Computed values

Formula, Symmetry, System, Theory, Work function Φ [eV]
Pa, Fm-3m, (111) surface, DFT-r2SCAN, 3.29